crystal	space group	system	method	remark	DOS near EF (about ±0.4 eV) [states/eV per atom]
PdAgTl2Cl6	I4/m, no. 87	In dopant on a Tl site, substitution level 1/6	r2SCAN meta-GGA	-	0.228
La2Rh3ZnSi4	P-4m2, no. 115	-	r²SCAN+SOC	-	0.585
Ni4AuAl3	P4/mmm, no. 123	neutral Au vacancy, simulation box of 32 atoms	rMS-RPBEl	doubtful: the average over energy may be far from the value at the Fermi level itself, and can even change the other way	0.474
ZrNiGe	Pnma	-	DFT (PBEsol)	-	0.479